DFT results

Crystal	Symmetry	Method	ΔH_f [eV atom⁻¹]
LuScSi2O7	C2	LDA	-3.51
K2CdO2	I4/mmm	HSE06	-1.08